At the r²SCAN+rVV10 level, a ZrTe(112̄0)/Te(101̄0) stack shows a shortest interfacial contact distance of 2.78 angstrom and an interface dipole of -1.05 eV.
According to r²SCAN+rVV10, a V₂AlC(0001)/CaNb₂O₄(010) stack has a shortest interfacial contact distance of 3.04 angstrom and an interface dipole of 2.54 eV.
According to r²SCAN+rVV10 with HSE06 band edges, the PdTe₂(0001)/NiBr₂(0001) contact (remark: this method failed a lab check: a barrier's change between two metals on one substrate) has an n-type Schottky barrier of 1.14 eV and a p-type Schottky barrier of 2.14 eV.
According to r²SCAN+rVV10, a TiO₂(101) [I4₁/amd]/BaTiSi₃O₉(112̄0) stack has an ideal work of separation of 0.73 J/m2, a shortest interfacial contact distance of 1.67 angstrom and an interface dipole of 0.00 eV.